Ge3SSe2SnTe (space group Pm) | PBEsol | density: 5.803 g/cm³ | mean distance to the nearest neighbour: 2.654 Å | lattice constant a: 4.087 Å | lattice constant b: 7.980 Å | lattice constant c: 5.740 Å | β of the conventional cell: 90.93 °
C3Ge3Si2 (space group Cm) | r2SCAN | density: 4.719 g/cm³ | mean distance to the nearest neighbour: 1.996 Å | lattice constant a: 6.797 Å | lattice constant b: 6.756 Å | lattice constant c: 5.813 Å | β of the conventional cell: 125.2 °
Ba2Mg6SiGe2 (space group Amm2) | r2SCAN | density: 3.432 g/cm³ | mean distance to the nearest neighbour: 2.879 Å | lattice constant a: 4.617 Å | lattice constant b: 14.69 Å | lattice constant c: 8.474 Å | mean distance from Ge to its 5 nearest neighbours: 2.798 Å
CrHf4N4 (space group I4/m) | r2SCAN | density: 12.44 g/cm³ | mean distance to the nearest neighbour: 2.166 Å | lattice constant a: 6.968 Å | lattice constant c: 4.520 Å | mean distance from Hf to its 5 nearest neighbours: 2.230 Å